Computed values

Crystal & Space group & Method & Remark & Energy of mixing from Ge2ZnO2Cl2 and Ge2ZnO2Br2 in the C2/m structure [meV/atom] \\
\hline
Ge$_{2}$ZnO$_{2}$BrCl & P$\bar{1}$ & DFT-HSE06 & doubtful: it includes the strain energy of another functional's geometry & -0.256 \\
Ge$_{4}$Zn$_{2}$O$_{4}$Br$_{3}$Cl & P1 & r2SCAN+rVV10 & - & 1.083 \\
Ge$_{4}$Zn$_{2}$O$_{4}$BrCl$_{3}$ & P1 & r2SCAN+rVV10 & - & 1.062 \\